{"compound": "YHf2N3", "space_group": "Immm", "method": "r²SCAN", "remark": "metallic, and in good metals electrons carry most of the heat", "B/G": 1.43, "speed of sound (longitudinal) [km s⁻¹]": 6.55, "sound velocity vT (shear mode) [km s⁻¹]": 3.94, "average acoustic velocity [km s⁻¹]": 4.35, "ΘD [K]": 560, "minimum lattice thermal conductivity κ_min [W m-1 K-1]": 1.5}
{"compound": "hafnium tantalum antimonide (HfTa₂Sb)", "space_group": "No. 63", "method": "r²SCAN", "remark": "metallic, and in good metals electrons carry most of the heat", "B/G": 3.14, "speed of sound (longitudinal) [km s⁻¹]": 4.10, "sound velocity vT (shear mode) [km s⁻¹]": 1.94, "average acoustic velocity [km s⁻¹]": 2.18, "ΘD [K]": 240, "minimum lattice thermal conductivity κ_min [W m-1 K-1]": 0.60}
{"compound": "titanium iron aluminum germanide (Ti₃FeAl₃Ge₂)", "space_group": "No. 189", "method": "r²SCAN", "remark": "metallic, and in good metals electrons carry most of the heat", "B/G": 1.63, "speed of sound (longitudinal) [km s⁻¹]": 6.63, "sound velocity vT (shear mode) [km s⁻¹]": 3.85, "average acoustic velocity [km s⁻¹]": 4.27, "ΘD [K]": 513, "minimum lattice thermal conductivity κ_min [W m-1 K-1]": 1.3}
{"compound": "LaRhPdSnSb", "space_group": "P4/nmm", "method": "r²SCAN", "remark": "metallic, and in good metals electrons carry most of the heat", "B/G": 2.83, "speed of sound (longitudinal) [km s⁻¹]": 4.26, "sound velocity vT (shear mode) [km s⁻¹]": 2.09, "average acoustic velocity [km s⁻¹]": 2.35, "ΘD [K]": 249, "minimum lattice thermal conductivity κ_min [W m-1 K-1]": 0.60}
{"compound": "LiSmSn", "space_group": "P63mc", "method": "r²SCAN", "remark": "metallic, and in good metals electrons carry most of the heat", "B/G": 1.23, "speed of sound (longitudinal) [km s⁻¹]": 4.26, "sound velocity vT (shear mode) [km s⁻¹]": 2.66, "average acoustic velocity [km s⁻¹]": 2.93, "ΘD [K]": 301, "minimum lattice thermal conductivity κ_min [W m-1 K-1]": 0.63}
{"compound": "Ca-Rh-Zn compound Ca₃Rh₂Zn₄", "space_group": "No. 12", "method": "r²SCAN", "remark": "metallic, and in good metals electrons carry most of the heat", "B/G": 2.19, "speed of sound (longitudinal) [km s⁻¹]": 4.12, "sound velocity vT (shear mode) [km s⁻¹]": 2.19, "average acoustic velocity [km s⁻¹]": 2.45, "ΘD [K]": 267, "minimum lattice thermal conductivity κ_min [W m-1 K-1]": 0.64}
{"compound": "Ca2Zn6Sn", "space_group": "P-3m1", "method": "r²SCAN", "remark": "metallic, and in good metals electrons carry most of the heat", "B/G": 3.22, "speed of sound (longitudinal) [km s⁻¹]": 3.86, "sound velocity vT (shear mode) [km s⁻¹]": 1.81, "average acoustic velocity [km s⁻¹]": 2.03, "ΘD [K]": 225, "minimum lattice thermal conductivity κ_min [W m-1 K-1]": 0.58}
{"compound": "Sr-Zn-Al compound SrZn₁₁Al", "space_group": "No. 12", "method": "r²SCAN", "remark": "metallic, and in good metals electrons carry most of the heat", "B/G": 1.40, "speed of sound (longitudinal) [km s⁻¹]": 4.73, "sound velocity vT (shear mode) [km s⁻¹]": 2.86, "average acoustic velocity [km s⁻¹]": 3.16, "ΘD [K]": 373, "minimum lattice thermal conductivity κ_min [W m-1 K-1]": 0.91}
{"compound": "Cu4Au3Al", "space_group": "Immm", "method": "r²SCAN", "remark": "metallic, and in good metals electrons carry most of the heat", "B/G": 3.57, "speed of sound (longitudinal) [km s⁻¹]": 4.09, "sound velocity vT (shear mode) [km s⁻¹]": 1.85, "average acoustic velocity [km s⁻¹]": 2.08, "ΘD [K]": 257, "minimum lattice thermal conductivity κ_min [W m-1 K-1]": 0.74}
{"compound": "Fe8Al2Si", "space_group": "C2/m", "method": "r²SCAN", "remark": "metallic, and in good metals electrons carry most of the heat", "B/G": 2.73, "speed of sound (longitudinal) [km s⁻¹]": 5.77, "sound velocity vT (shear mode) [km s⁻¹]": 2.86, "average acoustic velocity [km s⁻¹]": 3.21, "ΘD [K]": 418, "minimum lattice thermal conductivity κ_min [W m-1 K-1]": 1.2}
{"compound": "P₂TeO₆F₂", "space_group": "No. 147", "method": "r2SCAN+rVV10", "B/G": 1.45, "speed of sound (longitudinal) [km s⁻¹]": 3.70, "sound velocity vT (shear mode) [km s⁻¹]": 2.22, "average acoustic velocity [km s⁻¹]": 2.46, "ΘD [K]": 303, "minimum lattice thermal conductivity κ_min [W m-1 K-1]": 0.78}
{"compound": "calcium molybdenum fluoride (CaMoF₅)", "space_group": "No. 15", "method": "r2SCAN+U", "B/G": 2.75, "speed of sound (longitudinal) [km s⁻¹]": 5.65, "sound velocity vT (shear mode) [km s⁻¹]": 2.80, "average acoustic velocity [km s⁻¹]": 3.14, "ΘD [K]": 372, "minimum lattice thermal conductivity κ_min [W m-1 K-1]": 0.99}
{"compound": "francium manganese bromide (FrMnBr₃)", "space_group": "No. 194", "method": "r2SCAN+U+rVV10", "B/G": 1.96, "speed of sound (longitudinal) [km s⁻¹]": 2.39, "sound velocity vT (shear mode) [km s⁻¹]": 1.32, "average acoustic velocity [km s⁻¹]": 1.47, "ΘD [K]": 136, "minimum lattice thermal conductivity κ_min [W m-1 K-1]": 0.27}
{"compound": "Y-Co-In compound YCoIn", "space_group": "No. 12", "method": "r²SCAN", "remark": "metallic, and in good metals electrons carry most of the heat", "B/G": 2.21, "speed of sound (longitudinal) [km s⁻¹]": 4.28, "sound velocity vT (shear mode) [km s⁻¹]": 2.27, "average acoustic velocity [km s⁻¹]": 2.54, "ΘD [K]": 273, "minimum lattice thermal conductivity κ_min [W m-1 K-1]": 0.64}
{"compound": "barium magnesium fluoride", "space_group": "No. 36", "method": "r²SCAN", "B/G": 1.79, "speed of sound (longitudinal) [km s⁻¹]": 4.84, "sound velocity vT (shear mode) [km s⁻¹]": 2.74, "average acoustic velocity [km s⁻¹]": 3.04, "ΘD [K]": 372, "minimum lattice thermal conductivity κ_min [W m-1 K-1]": 0.97, "expt.": "longitudinal speed of sound = 4.807 km/s (orthorhombic, 293 K, Hill average of single-crystal constants, ultrasonic pulse), transverse speed of sound = 2.704 km/s (orthorhombic, 293 K, Hill average of single-crystal constants, ultrasonic pulse), Debye temperature = 367.4 K (orthorhombic, 293 K, from elastic constants, Hill average of measured single-crystal constants, ultrasonic pulse)"}
{"compound": "Y6RhP2Se3", "space_group": "C2/m", "method": "r²SCAN", "remark": "metallic, and in good metals electrons carry most of the heat", "B/G": 1.71, "speed of sound (longitudinal) [km s⁻¹]": 5.13, "sound velocity vT (shear mode) [km s⁻¹]": 2.94, "average acoustic velocity [km s⁻¹]": 3.27, "ΘD [K]": 339, "minimum lattice thermal conductivity κ_min [W m-1 K-1]": 0.74}
{"compound": "Ti-In compound Ti₅In₆", "space_group": "No. 71", "method": "r²SCAN", "remark": "metallic, and in good metals electrons carry most of the heat", "B/G": 2.05, "speed of sound (longitudinal) [km s⁻¹]": 4.47, "sound velocity vT (shear mode) [km s⁻¹]": 2.43, "average acoustic velocity [km s⁻¹]": 2.71, "ΘD [K]": 297, "minimum lattice thermal conductivity κ_min [W m-1 K-1]": 0.70}
{"compound": "Y4Mo4O11", "space_group": "Pbam", "method": "r2SCAN+U", "B/G": 2.24, "speed of sound (longitudinal) [km s⁻¹]": 5.99, "sound velocity vT (shear mode) [km s⁻¹]": 3.17, "average acoustic velocity [km s⁻¹]": 3.54, "ΘD [K]": 446, "minimum lattice thermal conductivity κ_min [W m-1 K-1]": 1.2}
{"compound": "bismuth diselenide", "space_group": "No. 12", "method": "r2SCAN+rVV10", "B/G": 2.78, "speed of sound (longitudinal) [km s⁻¹]": 2.40, "sound velocity vT (shear mode) [km s⁻¹]": 1.18, "average acoustic velocity [km s⁻¹]": 1.33, "ΘD [K]": 128, "minimum lattice thermal conductivity κ_min [W m-1 K-1]": 0.28}
{"compound": "C14H24Ag2F4O4S4", "space_group": "P-1", "method": "r2SCAN+rVV10", "B/G": 2.53, "speed of sound (longitudinal) [km s⁻¹]": 3.41, "sound velocity vT (shear mode) [km s⁻¹]": 1.73, "average acoustic velocity [km s⁻¹]": 1.94, "ΘD [K]": 269, "minimum lattice thermal conductivity κ_min [W m-1 K-1]": 0.82}
{"compound": "Sc-Ni-Cu compound Sc₅Ni₄Cu", "space_group": "No. 123", "method": "r²SCAN", "remark": "metallic, and in good metals electrons carry most of the heat", "B/G": 2.52, "speed of sound (longitudinal) [km s⁻¹]": 5.59, "sound velocity vT (shear mode) [km s⁻¹]": 2.85, "average acoustic velocity [km s⁻¹]": 3.19, "ΘD [K]": 378, "minimum lattice thermal conductivity κ_min [W m-1 K-1]": 1.0}
{"compound": "cesium terbium bromide (Cs₃Tb₂Br₉)", "space_group": "No. 167", "method": "r2SCAN+rVV10", "B/G": 2.07, "speed of sound (longitudinal) [km s⁻¹]": 2.38, "sound velocity vT (shear mode) [km s⁻¹]": 1.29, "average acoustic velocity [km s⁻¹]": 1.44, "ΘD [K]": 130, "minimum lattice thermal conductivity κ_min [W m-1 K-1]": 0.25}
{"compound": "C₁₅H₁₆AgN₃O₃S", "space_group": "No. 2", "method": "r2SCAN+rVV10", "B/G": 3.55, "speed of sound (longitudinal) [km s⁻¹]": 3.34, "sound velocity vT (shear mode) [km s⁻¹]": 1.51, "average acoustic velocity [km s⁻¹]": 1.71, "ΘD [K]": 237, "minimum lattice thermal conductivity κ_min [W m-1 K-1]": 0.77}
{"compound": "titanium molybdenum arsenide (TiMoAs₄)", "space_group": "No. 8", "method": "r²SCAN", "remark": "metallic, and in good metals electrons carry most of the heat", "B/G": 1.34, "speed of sound (longitudinal) [km s⁻¹]": 5.99, "sound velocity vT (shear mode) [km s⁻¹]": 3.66, "average acoustic velocity [km s⁻¹]": 4.04, "ΘD [K]": 466, "minimum lattice thermal conductivity κ_min [W m-1 K-1]": 1.1}
{"compound": "Ca-Cu-Ga compound CaCuGa", "space_group": "No. 44", "method": "r²SCAN", "remark": "metallic, and in good metals electrons carry most of the heat", "B/G": 1.88, "speed of sound (longitudinal) [km s⁻¹]": 4.63, "sound velocity vT (shear mode) [km s⁻¹]": 2.58, "average acoustic velocity [km s⁻¹]": 2.87, "ΘD [K]": 318, "minimum lattice thermal conductivity κ_min [W m-1 K-1]": 0.75}
{"compound": "MoTi₄C₄N", "space_group": "No. 166", "method": "r²SCAN", "remark": "metallic, and in good metals electrons carry most of the heat", "B/G": 1.39, "speed of sound (longitudinal) [km s⁻¹]": 9.88, "sound velocity vT (shear mode) [km s⁻¹]": 5.99, "average acoustic velocity [km s⁻¹]": 6.62, "ΘD [K]": 914, "minimum lattice thermal conductivity κ_min [W m-1 K-1]": 2.6}
{"compound": "yttrium palladium arsenide (Y₂Pd₈As)", "space_group": "No. 123", "method": "r²SCAN", "remark": "metallic, and in good metals electrons carry most of the heat", "B/G": 2.68, "speed of sound (longitudinal) [km s⁻¹]": 4.67, "sound velocity vT (shear mode) [km s⁻¹]": 2.33, "average acoustic velocity [km s⁻¹]": 2.62, "ΘD [K]": 303, "minimum lattice thermal conductivity κ_min [W m-1 K-1]": 0.79}
{"compound": "V₃O₅F", "space_group": "No. 7", "method": "r2SCAN+U", "B/G": 2.07, "speed of sound (longitudinal) [km s⁻¹]": 8.66, "sound velocity vT (shear mode) [km s⁻¹]": 4.70, "average acoustic velocity [km s⁻¹]": 5.24, "ΘD [K]": 719, "minimum lattice thermal conductivity κ_min [W m-1 K-1]": 2.1}
{"compound": "ytterbium palladium silicide (YbPd₂Si₂)", "space_group": "No. 139", "method": "r²SCAN", "remark": "metallic, and in good metals electrons carry most of the heat", "B/G": 2.62, "speed of sound (longitudinal) [km s⁻¹]": 4.68, "sound velocity vT (shear mode) [km s⁻¹]": 2.35, "average acoustic velocity [km s⁻¹]": 2.64, "ΘD [K]": 306, "minimum lattice thermal conductivity κ_min [W m-1 K-1]": 0.79}
{"compound": "Mn-Rh-Ir compound Mn₂RhIr", "space_group": "No. 139", "method": "r²SCAN", "remark": "metallic, and in good metals electrons carry most of the heat", "B/G": 1.59, "speed of sound (longitudinal) [km s⁻¹]": 5.42, "sound velocity vT (shear mode) [km s⁻¹]": 3.17, "average acoustic velocity [km s⁻¹]": 3.51, "ΘD [K]": 439, "minimum lattice thermal conductivity κ_min [W m-1 K-1]": 1.2}
{"compound": "zinc iron fluoride (ZnFeF₅)", "space_group": "No. 14", "method": "r2SCAN+U", "B/G": 0.99, "speed of sound (longitudinal) [km s⁻¹]": 3.94, "sound velocity vT (shear mode) [km s⁻¹]": 2.59, "average acoustic velocity [km s⁻¹]": 2.83, "ΘD [K]": 363, "minimum lattice thermal conductivity κ_min [W m-1 K-1]": 0.94}
{"compound": "titanium oxybromide", "space_group": "No. 59", "method": "r2SCAN+U+rVV10", "B/G": 1.57, "speed of sound (longitudinal) [km s⁻¹]": 4.30, "sound velocity vT (shear mode) [km s⁻¹]": 2.52, "average acoustic velocity [km s⁻¹]": 2.80, "ΘD [K]": 313, "minimum lattice thermal conductivity κ_min [W m-1 K-1]": 0.73}